Calculated properties

| formula | space group | theory | result |
|---|---|---|---|
| monoclinic Na2Bi(AsO4)(CO3) | P21/m | r2SCAN meta-GGA | quadrupole coupling size (Bi) 223 MHz; highest NQR line (Bi) 37.1 MHz; field gradient Vzz (C) 4.01 ×10²¹ V/m²; field gradient's asymmetry (C) 0.47; field gradient Vzz (As) -5.35 ×10²¹ V/m²; field gradient's asymmetry (As) 0.68 |
| monoclinic Sr2Rh3Sb2 | C2/m | r2SCAN meta-GGA | quadrupole coupling size (Sb) 49.6 MHz; highest NQR line (Sb) 13.9 MHz |
| Bi2InTe4 | R-3m | r2SCAN+rVV10 | quadrupole coupling size (In) 3.99 MHz; highest NQR line (In) 0.665 MHz |
| monoclinic Ba2SrNbO6 | C2/m | r2SCAN meta-GGA | quadrupole coupling size (Sr) 28.5 MHz; highest NQR line (Sr) 4.74 MHz; field gradient Vzz (Nb) -1.47 ×10²¹ V/m²; field gradient's asymmetry (Nb) 0.56; quadrupole coupling size (Nb) 11.4 MHz; highest NQR line (Nb) 1.84 MHz |
| orthorhombic CaZnGe | Pnma | r2SCAN meta-GGA | quadrupole coupling size (Zn) 9.75 MHz; highest NQR line (Zn) 2.92 MHz; field gradient Vzz (Ge) -4.11 ×10²¹ V/m²; field gradient's asymmetry (Ge) 0.99; quadrupole coupling size (Ge) 19.5 MHz; highest NQR line (Ge) 2.98 MHz |
| monoclinic Cs2RuO2F4 | C2/m | r2SCAN meta-GGA | quadrupole coupling size (Ru) 142 MHz; highest NQR line (Ru) 42.6 MHz; field gradient Vzz (O) -7.92 ×10²¹ V/m²; field gradient's asymmetry (O) 0.02; quadrupole coupling size (O) 4.90 MHz; highest NQR line (O) 1.47 MHz |
| tetragonal LaZn2Si2 | P4/mmm | r2SCAN meta-GGA | quadrupole coupling size (Zn) 9.23 MHz; highest NQR line (Zn) 2.51 MHz; field gradient Vzz (Si) 1.94 ×10²¹ V/m²; field gradient's asymmetry (Si) 0.00 |
| rhombohedral CaYbNBr | R3m | r2SCAN meta-GGA | quadrupole coupling size (N) 0.438 MHz; highest NQR line (N) 0.329 MHz; field gradient Vzz (Br) 10.4 ×10²¹ V/m²; field gradient's asymmetry (Br) 0.00; quadrupole coupling size (Br) 77.6 MHz; highest NQR line (Br) 38.8 MHz |
| orthorhombic Ni2InP | Pmmn | r2SCAN meta-GGA | quadrupole coupling size (In) 50.6 MHz; highest NQR line (In) 8.10 MHz; field gradient Vzz (P) 2.96 ×10²¹ V/m²; field gradient's asymmetry (P) 0.10 |
| tetragonal NiRh5Zn2B2 | P4/mbm | r2SCAN meta-GGA | quadrupole coupling size (Zn) 3.90 MHz; highest NQR line (Zn) 1.15 MHz; field gradient Vzz (B) 0.49 ×10²¹ V/m²; field gradient's asymmetry (B) 0.57; quadrupole coupling size (B) 0.481 MHz; highest NQR line (B) 0.253 MHz |
| tetragonal LaNiAs2 | I-4m2 | r2SCAN meta-GGA | quadrupole coupling size (Ni) 4.49 MHz; highest NQR line (Ni) 2.24 MHz; field gradient Vzz (As) 19.0 ×10²¹ V/m²; field gradient's asymmetry (As) 0.20; quadrupole coupling size (As) 143 MHz; highest NQR line (As) 71.9 MHz |
| MgNi(TeO3)2 | C2/c | r2SCAN+U | quadrupole coupling size (Ni) 2.74 MHz; highest NQR line (Ni) 1.37 MHz; field gradient Vzz (Te) -46.6 ×10²¹ V/m²; field gradient's asymmetry (Te) 0.15 |
| cubic Hf3Zn3N | Fd-3m | r2SCAN meta-GGA | quadrupole coupling size (N) 0.334 MHz; highest NQR line (N) 0.250 MHz |
| tetragonal ordered CuIn0.5Ga1.5 | P-4m2 | r2SCAN meta-GGA | quadrupole coupling size (In) 25.8 MHz; highest NQR line (In) 4.30 MHz |
| tetragonal SrCoGa6 | P4/mmm | r2SCAN meta-GGA | quadrupole coupling size (Co) 6.79 MHz; highest NQR line (Co) 1.45 MHz |
| orthorhombic ScZrPtZn | Pmmm | r2SCAN meta-GGA | quadrupole coupling size (Zr) 26.4 MHz; highest NQR line (Zr) 7.91 MHz; field gradient Vzz (Zn) 2.74 ×10²¹ V/m²; field gradient's asymmetry (Zn) 0.80; quadrupole coupling size (Zn) 8.09 MHz; highest NQR line (Zn) 2.21 MHz |
| NaLaNiWO6 | P21/m | r2SCAN+U | quadrupole coupling size (La) 59.5 MHz; highest NQR line (La) 12.1 MHz; field gradient Vzz (Ni) -0.40 ×10²¹ V/m²; field gradient's asymmetry (Ni) 0.07; quadrupole coupling size (Ni) 1.57 MHz; highest NQR line (Ni) 0.784 MHz |
| Ca2Bi2O5 | P21/c | r2SCAN meta-GGA | quadrupole coupling size (Bi) 616 MHz; highest NQR line (Bi) 100 MHz |
| trigonal NaBiMgBr6 | P-31c | r2SCAN+rVV10 | quadrupole coupling size (Bi) 18.9 MHz; highest NQR line (Bi) 3.15 MHz; field gradient Vzz (Mg) -0.036 ×10²¹ V/m²; field gradient's asymmetry (Mg) 0.00; quadrupole coupling size (Mg) 0.173 MHz; highest NQR line (Mg) 0.052 MHz |
| Li2PdO2 | Immm | r2SCAN meta-GGA | quadrupole coupling size (O) 5.76 MHz; highest NQR line (O) 1.71 MHz |
| tetragonal CaMnRh | P4/nmm | r2SCAN meta-GGA | quadrupole coupling size (Mn) 3.94 MHz; highest NQR line (Mn) 1.10 MHz; field gradient Vzz (Rh) 0.51 ×10²¹ V/m²; field gradient's asymmetry (Rh) 0.69 |
| BaCaZnF6 | Imma | r2SCAN meta-GGA | quadrupole coupling size (Ca) 1.86 MHz; highest NQR line (Ca) 0.395 MHz; field gradient Vzz (Zn) 5.14 ×10²¹ V/m²; field gradient's asymmetry (Zn) 0.10; quadrupole coupling size (Zn) 15.2 MHz; highest NQR line (Zn) 4.54 MHz |
| trigonal Ta2Nb | P-3m1 | r2SCAN meta-GGA | quadrupole coupling size (Nb) 8.70 MHz; highest NQR line (Nb) 1.45 MHz |
| trigonal BaCa2As2 | P-3m1 | r2SCAN+rVV10 | quadrupole coupling size (Ca) 1.21 MHz; highest NQR line (Ca) 0.260 MHz; field gradient Vzz (As) 1.53 ×10²¹ V/m²; field gradient's asymmetry (As) 0.00; quadrupole coupling size (As) 11.5 MHz; highest NQR line (As) 5.75 MHz |
| monoclinic CuBr2 | C2/m | r2SCAN+U+rVV10 | quadrupole coupling size (Br) 191 MHz; highest NQR line (Br) 96.5 MHz |
| KNaCuSi4O10 | P-1 | r2SCAN+U | quadrupole coupling size (Na) 3.80 MHz; highest NQR line (Na) 1.97 MHz; field gradient Vzz (Cu) -15.0 ×10²¹ V/m²; field gradient's asymmetry (Cu) 0.17; quadrupole coupling size (Cu) 79.5 MHz; highest NQR line (Cu) 40.0 MHz |
| hexagonal SrNb3S6 | P63/mcm | r2SCAN meta-GGA | quadrupole coupling size (S) 4.08 MHz; highest NQR line (S) 2.06 MHz |
| Pt9In2Bi | P4/mmm | r2SCAN meta-GGA | quadrupole coupling size (Bi) 72.3 MHz; highest NQR line (Bi) 12.0 MHz |
| Hf6Ni2N | C2/m | r2SCAN meta-GGA | quadrupole coupling size (N) 0.224 MHz; highest NQR line (N) 0.181 MHz |
| TaNbW4Mo2 | P-4m2 | r2SCAN meta-GGA | quadrupole coupling size (Nb) 2.26 MHz; highest NQR line (Nb) 0.376 MHz; field gradient Vzz (Mo) 0.80 ×10²¹ V/m²; field gradient's asymmetry (Mo) 0.89; quadrupole coupling size (Mo) 0.425 MHz; highest NQR line (Mo) 0.114 MHz |
| trigonal LaMgPt2Zn2 | P-3m1 | r2SCAN meta-GGA | quadrupole coupling size (Mg) 3.65 MHz; highest NQR line (Mg) 1.10 MHz; field gradient Vzz (Zn) 6.81 ×10²¹ V/m²; field gradient's asymmetry (Zn) 0.00; quadrupole coupling size (Zn) 20.1 MHz; highest NQR line (Zn) 6.03 MHz |
| hexagonal Sr3Cu | P63/mcm | r2SCAN+rVV10 | quadrupole coupling size (Cu) 5.87 MHz; highest NQR line (Cu) 2.94 MHz |